formula	system	theory	remark	result
non-crystalline SiCN hydrogenated to 39 at.% H (cell formula Si$_{36}$N$_{22}$C$_{28}$H$_{54}$)	reaction Si-CH3 + HBr → Si-Br + CH4 of one molecule with one Si-CH3 bond, at one 1.87 Å bond picked for a low product, with the attacked Si bonded to 2 N and 2 C, and the leaving C to 3 H and 1 Si at angles of 110°, 111° and 113° to the bond	transition-state theory on r2SCAN+rVV10	not checked against measurements; the glass is a bond-switching model; no tunnelling or back reaction	log10 of the pre-exponential factor in s⁻¹ at 900 °C, including the zero-point contribution 12.8
amorphous SiBCN with 8% H (modelled as Si28B24N54C8H10)	reaction B-C + H2O → B-OH + H-C of one molecule with one B-C bond, at one 1.6 Å bond picked as typical, with the attacked B bonded to 2 N and 1 C, and the leaving C to 4 B at angles of 108°, 118° and 119° to the bond	transition-state theory on r2SCAN+rVV10	not checked against measurements; the glass is a bond-switching model; no tunnelling or back reaction	log10 of the pre-exponential factor in s⁻¹ at 25 °C, including the zero-point contribution 14.5; log10 of the pre-exponential factor in s⁻¹ at 400 °C, including the zero-point contribution 13.3; log10 of the pre-exponential factor in s⁻¹ at 900 °C, including the zero-point contribution 13.0
amorphous organosilicate dielectric (SiCOH) averaging 0.67 methyl groups per silicon atom (simulated as Si$_{27}$C$_{18}$O$_{45}$H$_{54}$)	reaction Si-O + CH3OH → Si-OCH3 + H-O of one molecule with one Si-O bond, at one 1.63 Å bond picked for a low transition state, with the attacked Si bonded to 4 O, and the leaving O to 2 Si at an angle of 134° to the bond	transition-state theory on r2SCAN+rVV10	not checked against measurements; the glass is a bond-switching model; no tunnelling or back reaction	log10 of the pre-exponential factor in s⁻¹ at 25 °C, including the zero-point contribution 13.3; log10 of the first-order rate constant in s⁻¹ at 400 °C for a molecule adjacent to the bond 2.2; log10 of the reaction rate per bond in s⁻¹ at 400 °C, in equilibrium with the gas at 1 bar -1.8; log10 of the pre-exponential factor in s⁻¹ at 400 °C, including the zero-point contribution 12.3; log10 of the first-order rate constant in s⁻¹ at 900 °C for a molecule adjacent to the bond 6.2; log10 of the reaction rate per bond in s⁻¹ at 900 °C, in equilibrium with the gas at 1 bar 1.0
carbon-doped oxide (SiCOH) with one CH3 for every three Si (amorphous Si$_{30}$C$_{10}$O$_{55}$H$_{30}$ model)	reaction Si-O + HF → Si-F + H-O of one molecule with one Si-O bond, at one 1.64 Å bond picked for a low transition state, with the attacked Si bonded to 3 O and 1 C, and the leaving O to 2 Si at an angle of 124° to the bond	transition-state theory on r2SCAN+rVV10	not checked against measurements; the glass is a bond-switching model; no tunnelling or back reaction	log10 of the pre-exponential factor in s⁻¹ at 25 °C, including the zero-point contribution 13.1; log10 of the first-order rate constant in s⁻¹ at 400 °C for a molecule adjacent to the bond 5.4; log10 of the reaction rate per bond in s⁻¹ at 400 °C, in equilibrium with the gas at 1 bar 1.6; log10 of the pre-exponential factor in s⁻¹ at 400 °C, including the zero-point contribution 12.4; log10 of the first-order rate constant in s⁻¹ at 900 °C for a molecule adjacent to the bond 8.1; log10 of the reaction rate per bond in s⁻¹ at 900 °C, in equilibrium with the gas at 1 bar 3.3
a-Si$_{2}$N$_{2}$O	reaction Si-O + HF → Si-F + H-O of one molecule with one Si-O bond, at one 1.61 Å bond picked as typical, with the attacked Si bonded to 3 O and 1 N, and the leaving O to 2 Si at an angle of 122° to the bond	transition-state theory on r2SCAN+rVV10	not checked against measurements; a learned potential made the glass; other bonds change too; the highest of 2 saddles; the attacked bond doesn't fully break; no tunnelling or back reaction	log10 of the pre-exponential factor in s⁻¹ at 900 °C, including the zero-point contribution 12.7
fluorosilicate glass (SiOF) with 7% F (modelled as Si36F8O68)	reaction Si-O + NH3 → Si-NH2 + H-O of one molecule with one Si-O bond, at one 1.61 Å bond picked for a low transition state, with the attacked Si bonded to 1 F and 3 O, and the leaving O to 2 Si at an angle of 135° to the bond	transition-state theory on r2SCAN+rVV10	not checked against measurements; the glass is a bond-switching model; other bonds change too; includes the molecule's move from another atom, where it may react more easily; no tunnelling or back reaction	log10 of the pre-exponential factor in s⁻¹ at 25 °C, including the zero-point contribution 14.2; log10 of the first-order rate constant in s⁻¹ at 400 °C for a molecule adjacent to the bond 5.0; log10 of the pre-exponential factor in s⁻¹ at 400 °C, including the zero-point contribution 13.3; log10 of the first-order rate constant in s⁻¹ at 900 °C for a molecule adjacent to the bond 8.2; log10 of the pre-exponential factor in s⁻¹ at 900 °C, including the zero-point contribution 13.0
amorphous Si$_{28}$B$_{6}$P$_{4}$O$_{75}$ (BPSG, 3 B : 2 P : 14 Si)	reaction P-O + H2O → P-OH + H-O of one molecule with one P-O bond, at one 1.58 Å bond picked for a low product, with the attacked P bonded to 4 O, and the leaving O to 1 P and 1 Si at an angle of 122° to the bond	transition-state theory on r2SCAN+rVV10	not checked against measurements; the glass is a bond-switching model; other bonds change too; no tunnelling or back reaction	log10 of the pre-exponential factor in s⁻¹ at 900 °C, including the zero-point contribution 11.7
hydrogenated amorphous Si network (H$_{12}$Si$_{108}$) in which 10% of the atoms are H	reaction Si-H + HF → Si-F + H2 of one molecule with one Si-H bond, at one 1.49 Å bond picked for a low transition state, with the attacked Si bonded to H at 1.49, H at 1.49, Si at 2.30 and Si at 2.30 Å, and the leaving H to Si at 1.49 Å, the 1st of 2 such	transition-state theory on r2SCAN+rVV10	not checked against measurements; a learned potential made the glass; other bonds change too; the highest of 2 saddles; no tunnelling or back reaction	log10 of the pre-exponential factor in s⁻¹ at 25 °C, including the zero-point contribution 12.5; log10 of the first-order rate constant in s⁻¹ at 400 °C for a molecule adjacent to the bond 1.8; log10 of the pre-exponential factor in s⁻¹ at 400 °C, including the zero-point contribution 11.7; log10 of the first-order rate constant in s⁻¹ at 900 °C for a molecule adjacent to the bond 5.7; log10 of the pre-exponential factor in s⁻¹ at 900 °C, including the zero-point contribution 11.4
amorphous SiOCN (hydrogen content 11 at.%, cell composition Si$_{40}$O$_{40}$N$_{18}$C$_{10}$H$_{14}$)	reaction Si-O + H2 → Si-H + H-O of one molecule with one Si-O bond, at one 1.68 Å bond picked for a low transition state, with the attacked Si bonded to 2 O, 1 N and 1 C, and the leaving O to 2 Si at an angle of 153° to the bond	transition-state theory on r2SCAN+rVV10	not checked against measurements; the glass is a bond-switching model; no tunnelling or back reaction	log10 of the pre-exponential factor in s⁻¹ at 25 °C, including the zero-point contribution 11.2; log10 of the first-order rate constant in s⁻¹ at 400 °C for a molecule adjacent to the bond -2.6; log10 of the reaction rate per bond in s⁻¹ at 400 °C, in equilibrium with the gas at 1 bar -6.6; log10 of the pre-exponential factor in s⁻¹ at 400 °C, including the zero-point contribution 11.1; log10 of the first-order rate constant in s⁻¹ at 900 °C for a molecule adjacent to the bond 3.0; log10 of the reaction rate per bond in s⁻¹ at 900 °C, in equilibrium with the gas at 1 bar -1.0
amorphous SiC:H with a hydrogen content of 42 at.% (simulation cell Si$_{40}$C$_{44}$H$_{60}$)	reaction Si-C + H2O → Si-OH + H-C of one molecule with one Si-C bond, at one 1.9 Å bond picked for a low transition state, with the attacked Si bonded to 4 C, and the leaving C to 4 Si at angles of 86°, 121° and 122° to the bond	transition-state theory on r2SCAN+rVV10	not checked against measurements; the glass is a bond-switching model; no tunnelling or back reaction	log10 of the pre-exponential factor in s⁻¹ at 25 °C, including the zero-point contribution 14.1; log10 of the first-order rate constant in s⁻¹ at 400 °C for a molecule adjacent to the bond 2.3; log10 of the reaction rate per bond in s⁻¹ at 400 °C, in equilibrium with the gas at 1 bar -2.8; log10 of the pre-exponential factor in s⁻¹ at 400 °C, including the zero-point contribution 12.8; log10 of the first-order rate constant in s⁻¹ at 900 °C for a molecule adjacent to the bond 6.4; log10 of the reaction rate per bond in s⁻¹ at 900 °C, in equilibrium with the gas at 1 bar 0.8
silicon-rich hydrogenated amorphous silicon nitride (SiN:H) with 13% H (modelled as Si52N56H16)	reaction Si-Si + HF → Si-F + H-Si of one molecule with one Si-Si bond, at one 2.44 Å bond picked for a low product, with the attacked Si bonded to 3 N and 1 Si, and the leaving Si to 3 N and 1 Si at angles of 90°, 114° and 119° to the bond	transition-state theory on r2SCAN+rVV10	not checked against measurements; the glass is a bond-switching model; the highest of 2 saddles; a higher saddle may lie on the way; no tunnelling or back reaction	log10 of the pre-exponential factor in s⁻¹ at 900 °C, including the zero-point contribution 13.7
a-ZrSiO$_{4}$	reaction Si-O + H2O → Si-OH + H-O of one molecule with one Si-O bond, at one 1.67 Å bond picked for a low transition state, with the attacked Si bonded to 4 O, and the leaving O to 1 Si and 2 Zr at angles of 98° and 105° to the bond	transition-state theory on r2SCAN+rVV10	not checked against measurements; a learned potential made the glass; other bonds change too; includes the molecule's move from another atom, where it may react more easily; rough, as the saddle's unstable mode wasn't resolved; no tunnelling or back reaction	log10 of the pre-exponential factor in s⁻¹ at 25 °C, including the zero-point contribution 13.6; log10 of the pre-exponential factor in s⁻¹ at 400 °C, including the zero-point contribution 13.2; log10 of the pre-exponential factor in s⁻¹ at 900 °C, including the zero-point contribution 13.1
non-crystalline SiCN hydrogenated to 21 at.% H (cell formula Si$_{46}$N$_{32}$C$_{26}$H$_{28}$)	reaction Si-H + H2O → Si-OH + H2 of one molecule with one Si-H bond, at one 1.46 Å bond picked as typical, with the attacked Si bonded to 1 H and 3 N, and the leaving H to 1 Si	transition-state theory on r2SCAN+rVV10	not checked against measurements; the glass is a bond-switching model; other bonds change too; no tunnelling or back reaction	log10 of the pre-exponential factor in s⁻¹ at 25 °C, including the zero-point contribution 15.1; log10 of the pre-exponential factor in s⁻¹ at 400 °C, including the zero-point contribution 13.9; log10 of the pre-exponential factor in s⁻¹ at 900 °C, including the zero-point contribution 13.6
amorphous SiO2 with one OH group to six Si (modelled as Si36O75H6)	reaction Si-OH + H2 → Si-H + H2O of one molecule with one Si-OH bond, at one 1.61 Å bond picked as typical, with the attacked Si bonded to 4 O, and the leaving O to 1 H and 1 Si at an angle of 127° to the bond	transition-state theory on r2SCAN+rVV10	not checked against measurements; the glass is a bond-switching model; no tunnelling or back reaction	log10 of the pre-exponential factor in s⁻¹ at 25 °C, including the zero-point contribution 9.2; log10 of the first-order rate constant in s⁻¹ at 400 °C for a molecule adjacent to the bond -9.7; log10 of the reaction rate per bond in s⁻¹ at 400 °C, in equilibrium with the gas at 1 bar -11.9; log10 of the pre-exponential factor in s⁻¹ at 400 °C, including the zero-point contribution 9.2; log10 of the first-order rate constant in s⁻¹ at 900 °C for a molecule adjacent to the bond -1.8; log10 of the reaction rate per bond in s⁻¹ at 900 °C, in equilibrium with the gas at 1 bar -4.0
Si$_{32}$C$_{16}$O$_{48}$H$_{32}$ supercell representing OSG (SiCOH) with one CH$_{2}$ bridge per three oxygen bridges	reaction Si-O + H2O → Si-OH + H-O of one molecule with one Si-O bond, at one 1.62 Å bond picked for a low product, with the attacked Si bonded to 4 O, and the leaving O to 2 Si at an angle of 162° to the bond	transition-state theory on r2SCAN+rVV10	not checked against measurements; the glass is a bond-switching model; no tunnelling or back reaction	log10 of the pre-exponential factor in s⁻¹ at 900 °C, including the zero-point contribution 12.1
a-GeS$_{2}$	reaction Ge-S + H2O → Ge-OH + H-S of one molecule with one Ge-S bond, at one 2.22 Å bond picked as typical, with the attacked Ge bonded to 4 S, and the leaving S to 2 Ge at an angle of 100° to the bond	transition-state theory on r2SCAN+rVV10	not checked against measurements; a learned potential made the glass; rough, as the saddle's unstable mode wasn't resolved; a higher saddle may lie on the way; no tunnelling or back reaction	log10 of the pre-exponential factor in s⁻¹ at 900 °C, including the zero-point contribution 12.0
PSG with a 1:8 P:Si atomic ratio (modeled as Si$_{32}$P$_{4}$O$_{74}$)	reaction Si-O + NH3 → Si-NH2 + H-O of one molecule with one Si-O bond, at one 1.63 Å bond picked for a low transition state and for a low product, with the attacked Si bonded to 4 O, and the leaving O to 1 P and 1 Si at an angle of 155° to the bond	transition-state theory on r2SCAN+rVV10	not checked against measurements; the glass is a bond-switching model; a higher saddle may lie on the way; no tunnelling or back reaction	log10 of the pre-exponential factor in s⁻¹ at 900 °C, including the zero-point contribution 13.2
regular-density glassy SiO$_{2}$ (structure created by bond switching)	reaction Si-O + H2O → Si-OH + H-O of one molecule with one Si-O bond, at one 1.6 Å bond picked as typical, with the attacked Si bonded to 4 O, and the leaving O to 2 Si at an angle of 156° to the bond	transition-state theory on r2SCAN+rVV10	not checked against measurements; the glass is a bond-switching model; no tunnelling or back reaction	log10 of the pre-exponential factor in s⁻¹ at 900 °C, including the zero-point contribution 11.8
amorphous Si4O5N2	reaction Si-N + H2O → Si-OH + H-N of one molecule with one Si-N bond, at one 1.76 Å bond picked as typical, with the attacked Si bonded to 3 O and 1 N, and the leaving N to 3 Si at angles of 111° and 119° to the bond	transition-state theory on r2SCAN+rVV10	not checked against measurements; a learned potential made the glass; the highest of 2 saddles; no tunnelling or back reaction	log10 of the pre-exponential factor in s⁻¹ at 900 °C, including the zero-point contribution 11.7
amorphous Hf2Si2O5N2	reaction Hf-N + H2O → Hf-OH + H-N of one molecule with one Hf-N bond, at one 2.12 Å bond picked as typical, with the attacked Hf bonded to 3 O and 2 N, and the leaving N to 1 Si and 2 Hf at angles of 99° and 135° to the bond	transition-state theory on r2SCAN+rVV10	not checked against measurements; a learned potential made the glass; the attacked bond doesn't fully break; no tunnelling or back reaction	log10 of the pre-exponential factor in s⁻¹ at 25 °C, including the zero-point contribution 15.0; log10 of the pre-exponential factor in s⁻¹ at 400 °C, including the zero-point contribution 14.1; log10 of the pre-exponential factor in s⁻¹ at 900 °C, including the zero-point contribution 13.9
hydrogen-free a-SiOC containing 9 at.% carbon (Si$_{42}$C$_{10}$O$_{64}$ cell)	reaction Si-C + H2 → Si-H + H-C of one molecule with one Si-C bond, at one 1.89 Å bond picked as typical, with the attacked Si bonded to 3 O and 1 C, and the leaving C to 4 Si at angles of 107°, 114° and 117° to the bond	transition-state theory on r2SCAN+rVV10	not checked against measurements; the glass is a bond-switching model; other bonds change too; no tunnelling or back reaction	log10 of the pre-exponential factor in s⁻¹ at 900 °C, including the zero-point contribution 8.8